First-principles data

(100)-oriented Ti₅WGe₂Si₂ surface (space group Cmmm, #65), 7.1 Å film by r²SCAN → mean nearest-neighbor separation 2.605 Å, slab thickness d between the centres of the outermost atoms 5.937 Å, minimum interatomic distance 2.537 Å
(110)-oriented Rb₃CoH₆ surface (space group Fm-3m, #225), 8.9 Å film by r²SCAN+rVV10 → valence band maximum below the vacuum level 2.85 eV
SbSe2, neutral Se vacancy in a sheet, 48-atom cell by HSE → electron work function 5.42 eV
LaPd₄ZnAl₂ (space group R-3m, #166), neutral point defect Zn_{Al}, 32-atom cell, from the pure elements by HSE (remark: doubtful: it includes the strain energy of another functional's geometry) → energy of formation 0.77 eV